Benchmark for Tl2SnTe3 (Pnma)

### Density
| source | value | notes |
|---|---|---|
| expt. | 7.53 g/cm³ | orthorhombic, directly measured |
| expt. | 7.6 g/cm³ | orthorhombic, calculated from lattice parameters, X-ray density |
| r2SCAN+rVV10 | 7.44 g/cm³ | calculated |
| r2SCAN meta-GGA | 7.11 g/cm³ | calculated |